DFT results

Q: What does r2SCAN+rVV10 give for Cl6 Pd1 Tl1 (C2/m, #12)?
A: The volume is 24.4 Å³/atom.